Simulation summary

formula & space group & theory & result \\
\hline
tetragonal MgZrPd2Cu2Al2 & P-4m2 & r2SCAN & unscreened plasma energy of free electrons 4.55 eV; lowest plasmon 14.78 eV; plasmonic quality −ε1/ε2 at 633 nm 0.23; sunlight absorbed by an opaque piece 42 %; daylight through a 10 nm film 35 %; width of hyperbolic range 0.00 eV \\
rhombohedral La4InGa3 & R-3m & r2SCAN & unscreened plasma energy of free electrons 3.48 eV; lowest plasmon 12.25 eV; plasmonic quality −ε1/ε2 at 633 nm 0.09; sunlight absorbed by an opaque piece 38 %; daylight through a 10 nm film 18 %; width of hyperbolic range 0.00 eV \\
orthorhombic Sr2IrCuAl4 & Amm2 & r2SCAN & unscreened plasma energy of free electrons 3.71 eV; least unscreened plasma energy over polarisations 3.05 eV; lowest plasmon 13.17 eV; plasmonic quality −ε1/ε2 at 633 nm 0.53; sunlight absorbed by an opaque piece 41 %; daylight through a 10 nm film 43 % \\
Sr2Ir4AlGe3 & P-4m2 & r2SCAN & unscreened plasma energy of free electrons 3.89 eV; least unscreened plasma energy over polarisations 2.86 eV; lowest plasmon 14.72 eV; plasmonic quality −ε1/ε2 at 633 nm 0.13; sunlight absorbed by an opaque piece 43 %; daylight through a 10 nm film 30 % \\